Calculated properties

| Compound | Space group | System | Functional | Result |
|---|---|---|---|---|
| Pt | - | (10-10) film, about 10 Å thick, with Rh for the outermost Pt | GGA-PBEsol | WF 5.37 eV |
| Al3LaGe2 | #194 | neutral antisite Al on the La sublattice, 48-atom cell, from the pure elements | GGA-PBEsol | formation enthalpy 3.82 eV |